Computed values

Task: estimate the WC result for iodine on the chlorine site in a sheet of HfS$_{2}$Cl$_{2}$ (1 in 12).
Answer: ionisation energy 6.04 eV

Task: estimate the r2SCAN result for ScIrRh6 (Fm-3m).
Answer: density of states within about 0.4 eV of the Fermi energy 0.859 states/eV per atom